Formula, Case, Theory, Length of the shortest adsorbate-to-surface N-Co bond [angstrom]
MeNH2 adsorbed on bare Co(0001), "coverage 1.19 per nm², intact", RPBE, 2.18